Q: What does r2SCAN give for Sc6Rh2Al (Immm)?
A: The absorption of a small sphere in water (400 to 700 nm) is 18 μm²/μm³ and the absorption of a small sphere in water (700 to 1350 nm) is 4.9 μm²/μm³.

Task: estimate the r2SCAN result for PdAgZn3 (P2_1/m).
Answer: absorption of a small sphere in water (400 to 700 nm) 27 μm²/μm³ and absorption of a small sphere in water (700 to 1350 nm) 2.4 μm²/μm³

Q: What does r2SCAN give for HfVFe4 (F-43m)?
A: The absorption of a small sphere in water (400 to 700 nm) is 13 μm²/μm³ and the absorption of a small sphere in water (700 to 1350 nm) is 3.5 μm²/μm³.

Q: What does r2SCAN give for La3IrPt2Zn3 (P-62m)?
A: The absorption of a small sphere in water (400 to 700 nm) is 20 μm²/μm³ and the absorption of a small sphere in water (700 to 1350 nm) is 5.0 μm²/μm³.

Q: What does r2SCAN give for SrCaAu2Al2 (P-3m1)?
A: The absorption of a small sphere in water (400 to 700 nm) is 38 μm²/μm³ and the absorption of a small sphere in water (700 to 1350 nm) is 4.9 μm²/μm³.

Q: What does r2SCAN give for La2Pt4Ga3Bi (P-4m2)?
A: The absorption of a small sphere in water (400 to 700 nm) is 23 μm²/μm³ and the absorption of a small sphere in water (700 to 1350 nm) is 5.1 μm²/μm³.

Task: estimate the r2SCAN result for Y2B3C2 (Cmmm).
Answer: absorption of a small sphere in water (400 to 700 nm) 20 μm²/μm³ and absorption of a small sphere in water (700 to 1350 nm) 13 μm²/μm³

Task: estimate the r2SCAN result for Co4Rh (I4/m).
Answer: absorption of a small sphere in water (400 to 700 nm) 12 μm²/μm³ and absorption of a small sphere in water (700 to 1350 nm) 4.0 μm²/μm³

Task: estimate the r2SCAN result for BaPd4In6 (P-6m2).
Answer: absorption of a small sphere in water (400 to 700 nm) 24 μm²/μm³ and absorption of a small sphere in water (700 to 1350 nm) 3.7 μm²/μm³

Task: estimate the r2SCAN result for Pd2Si (P4/nmm).
Answer: absorption of a small sphere in water (400 to 700 nm) 17 μm²/μm³ and absorption of a small sphere in water (700 to 1350 nm) 4.3 μm²/μm³

Q: What does r2SCAN give for LaIrSn3 (I4mm)?
A: The absorption of a small sphere in water (400 to 700 nm) is 13 μm²/μm³ and the absorption of a small sphere in water (700 to 1350 nm) is 4.0 μm²/μm³.

Task: estimate the r2SCAN result for YNi2Ga3 (P6/mmm).
Answer: absorption of a small sphere in water (400 to 700 nm) 19 μm²/μm³ and absorption of a small sphere in water (700 to 1350 nm) 6.5 μm²/μm³